Simulation summary

cubic PdSeS (space group P2₁3, No. 198) was studied in optB86b-vdW (remark: doubtful: it includes the strain energy of another functional's geometry), where its enthalpy of mixing ΔH_mix from the Pa-3 end members PdSe₂ and PdS₂ equals 18.01 meV/atom.

rhombohedral ordered PdSe₀.₂₅S₁.₇₅ (space group R3, No. 146) was studied in PBE (remark: doubtful: the cell and its end members may not have kept one structure), where its enthalpy of mixing ΔH_mix from the Pa-3 end members PdSe₂ and PdS₂ equals 8.651 meV/atom.

rhombohedral ordered PdSe₁.₂₅S₀.₇₅ (space group R3, No. 146) was studied in SevenNet-0 (machine-learned potential) (remark: doubtful: the cell and its end members may not have kept one structure), where its enthalpy of mixing ΔH_mix from the Pa-3 end members PdSe₂ and PdS₂ equals 6.254 meV/atom.

rhombohedral ordered PdSe₀.₇₅S₁.₂₅ (space group R3, No. 146) was studied in WC (remark: doubtful: it includes the strain energy of another functional's geometry), where its enthalpy of mixing ΔH_mix from the Pa-3 end members PdSe₂ and PdS₂ equals 17.26 meV/atom.